| Formula | Symmetry | Method | Result |
|---|---|---|---|
| BaCrO$_6$Se | C2 | r2SCAN | effective electron mass at 18° to the [101] direction 9.6 mₑ; effective electron mass at 11° to the [10$\bar{1}$] direction 32 mₑ |
| AlNScTi$_2$ | P4/mmm | r2SCAN | EFG tensor eigenvalue V$_{zz}$ for Sc -5.98 ×10²¹ V/m²; quadrupole asymmetry parameter for scandium 0.00; Sc quadrupolar coupling magnitude 31.8 MHz; highest Sc NQR frequency 6.82 MHz; EFG tensor eigenvalue V$_{zz}$ for Ti -9.74 ×10²¹ V/m²; quadrupole asymmetry parameter for titanium 0.36 |
| S$_4$Sn$_3$ | R$\bar{3}$m | r²SCAN+rVV10 | ω$_p$ 2.26 eV; rms band velocity at the Fermi level 4.05 ×10⁵ m/s; resistivity–mean free path product (ρλ) 42.4 ×10⁻¹⁶ Ω m²; smallest principal plasma frequency 1.52 eV; ω$_p$,max 2.56 eV; ρλ along the most favorable axis 33.5 ×10⁻¹⁶ Ω m² |
| AgBa$_4$Bi$_3$O$_{12}$ | Im$\bar{3}$m | r2SCAN | number of 4d electrons per silver atom in filled states 9.5; silver 4d band centre (filled states only, Fermi level at zero) -2.76 eV; number of 5p electrons per barium atom in filled states 5.9; barium 5p band centre (filled states only, Fermi level at zero) -11.70 eV; number of 6s electrons per bismuth atom in filled states 1.0; bismuth 6s band centre (filled states only, Fermi level at zero) -9.13 eV |